| Crystal | System | Method | Result |
|---|---|---|---|
| ZrO2 with the monoclinic P21/c structure, Y acceptors on 6.25% of the cation sublattice, O-site vacancies (1.56%) providing charge compensation | lattice-matched to the polar phase's (001) plane under -2% biaxial strain, own minimum-energy orientation, cation disorder from a single Zr30Y2O63 SQS | r2SCAN+rVV10 | density 5.914 g/cm3; effective infrared-active mode frequency 365 cm⁻¹ |
| wurtzite AlN with Zn on 6.25% of the cation sites and W on 2.08% of the cation sites | stress-free, one quasi-random Al44Zn3WN48 cell | r2SCAN+rVV10 | density 3.676 g/cm3; effective polar phonon frequency perpendicular to the c axis 653 cm⁻¹; effective polar phonon frequency for E ∥ c 586 cm⁻¹ |
| Zn and Ge co-doped wurtzite GaN (8.33% and 8.33% of cation sites, respectively) | zero pressure, one Ga40Zn4Ge4N48 SQS | r2SCAN+rVV10 | density 6.124 g/cm3; effective polar phonon frequency perpendicular to the c axis 544 cm⁻¹; effective polar phonon frequency for E ∥ c 519 cm⁻¹ |
| ZrO2:(Sc,F) in the polar Pca2₁ phase, 12.5% cation-site Sc and 6.25% anion-site F | zero pressure, one Zr28Sc4O60F4 SQS | r2SCAN+rVV10 | density 5.779 g/cm3; effective infrared-active mode frequency 311 cm⁻¹ |